crystal, system, functional, result
"ZrO2 in the polar orthorhombic Pca2_1 structure with Y replacing 3.12% and Gd replacing 3.12% of the cations, charge-balanced by vacancies on 1.56% of the O sites", "zero stress, one Zr30YGdO63 special quasirandom structure (SQS)", r²SCAN+rVV10, volume per cation site 34.29 Å³; mean polar displacement of the anions from their fluorite sites 0.270 Å
"o-ZrO2 (Pca2₁, polar)", "(011) film, +3% biaxial strain, homogeneous switching with exchange of the polar and spacer layers", r²SCAN+rVV10, volume per cation site (at the transition state) 35.26 Å³; calculated band gap (at the transition state) 4.69 eV
"Zn and Zr co-doped wurtzite AlN (16.7% and 16.7% of cation sites, respectively)", "(0001) film biaxially strained by +2%, one Al32Zn8Zr8N48 SQS, P reversal in 48 f.u., lowest path found, path unconstrained", r²SCAN+rVV10, volume per cation site (at the transition state) 23.28 Å³; c/a ratio (at the transition state) 1.517; calculated band gap (at the transition state) 2.09 eV
wurtzite AlN containing 33.3 at.% yttrium relative to total cations, "(0001) film biaxially strained by 0%, one Al32Y16N48 SQS, P reversal in 48 f.u., lowest path found, path unconstrained", r²SCAN+rVV10, volume per cation site (at the transition state) 25.46 Å³; c/a ratio (at the transition state) 1.570; calculated band gap (at the transition state) 3.11 eV
wurtzite Al0.75Sc0.25N with Si on 6.25% of the cation sites and compensating vacancies on 2.08% of the cation sites, "(0001) film at +2% biaxial strain, one quasi-random Al32Sc12Si3N48 cell, lowest unconstrained path found for polarization reversal in 48 formula units", r²SCAN+rVV10, volume per cation site (at the transition state) 22.62 Å³; c/a ratio (at the transition state) 1.485; calculated band gap (at the transition state) 3.11 eV
polar orthorhombic (Pca21) HfO2 with Sc on 6.25% of the cation sites and compensating vacancies on 1.56% of the O sites, "(111) film at -2% biaxial strain, one quasi-random Hf30Sc2O63 cell, uniform polarization reversal with the polar and spacer layers swapping roles", r²SCAN+rVV10, volume per cation site (at the transition state) 32.66 Å³; calculated band gap (at the transition state) 4.40 eV
polar orthorhombic (Pca21) HfO2 with Y on 6.25% of the cation sites and Ta on 6.25% of the cation sites, "film constrained in plane to the (001) net of the polar phase, biaxially strained by -2%, own lowest-energy orientation, alloy modeled by one Hf28Y2Ta2O64 SQS", r²SCAN+rVV10, volume per cation site 33.26 Å³; mean in-plane stress (positive if tensile) -0.7 GPa
"Mg-Hf co-doped h-BN-like GaN (16.7% Mg, 16.7% Hf of cation sites), constrained to be planar", "wz (0001) in-plane lattice, ε_∥ = -2%, 1 SQS, Ga32Mg8Hf8N48", r²SCAN+rVV10, volume per cation site 22.77 Å³; c/a ratio 1.586; mean in-plane stress (positive if tensile) -28.6 GPa